Calculated properties

- monoclinic Ta7Mo (001) in C2/m, no. 12, terminated by Ta over Ta and Ta: r²SCAN work function 3.68 eV
- Ti1.25Sc3.75Si3 in P63/mcm, random alloy: r²SCAN mixing energy 51.7 meV/atom, interaction parameter 0.441 eV per shared site, density 3.52 g/cm³, volume above Vegard's law -0.3 %
- triclinic GeAt4O12 in P-1, no. 2, Ni atom occupying an At lattice site (NiAt), Wyckoff site 2i, x = 0.01, y = 0.72, z = 0.33: r²SCAN with HSE06 band edges unpaired electrons (charge +1) 2, unpaired electrons (charge 0) 1, unpaired electrons (charge -2) 3, unpaired electrons (charge -3) 2
- YCuHfS4 in Imma, (001) surface, ending in Hf2S4 over Cu, from the bulk band edges: HSE electron affinity 4.94 eV
- pre-perovskite PTO in I4/m, no. 87, Tl atom occupying a Pb lattice site (TlPb), in the growth environment that most promotes this defect: r²SCAN with HSE06 band edges formation energy with Fermi level at valence band top (charge +1) -0.23 eV, formation energy with Fermi level at valence band top (charge 0) 1.07 eV, formation energy with Fermi level at valence band top (charge -1) 2.04 eV
- rhombohedral Y6AsO12 (21-31) in R-3, no. 148, terminated by O over O and 2 O: r²SCAN outer atoms move out from slab middle (O) -0.24 Å
- orthorhombic ZnBeSe2 (010) in Pna2_1, no. 33, terminated by Se over ZnBe, pattern: 2 of 2 that end so: r²SCAN surface energy 0.43 J/m2
- rhombohedral ZnWF6 (01-12) in R-3, no. 148, terminated by a half-occupied layer of F over 2 F and ZnW: r²SCAN+U surface energy 0.33 J/m2
- trigonal yttrium oxide fluoride, Mn replacing Y: HSE transition level above valence band (+2/+1) 1.35 eV, transition level below conduction band (+2/+1) 5.29 eV, transition level above valence band (+1/0) 1.65 eV, transition level below conduction band (+1/0) 4.99 eV, transition level above valence band (0/-1) 2.45 eV, transition level below conduction band (0/-1) 4.19 eV
- half-Heusler GdPtSb (100), terminated by a half-occupied layer of Pt over GdSb: r²SCAN moment within spheres of topmost atoms (Gd) 7.00 μB
- BaMgO2 in P4/nmm, O vacancy, site 2a at 0.75 0.25 0: r²SCAN with HSE06 band edges (remark: further charges may be stable) zero phonon line (hole capture at charge +1) 2.92 eV, relaxation energy (hole capture at charge +1) 1.11 eV, mean phonon energy (hole capture at charge +1) 55 meV, lower bound on the Huang Rhys factor (hole capture at charge +1) 20.3, classical barrier to nonradiative capture (hole capture at charge +1) 0.73 eV, emission peak if radiative (hole capture at charge +1) 1.80 eV
- InGaZnO4 in P2/m, Si on Ga's site next to a vacancy of Ga, an ordered alloy: HSE (remark: Si_Ga–v_Ga can rearrange into a lower defect; shallow levels aren't counted) lowest stable charge -2 e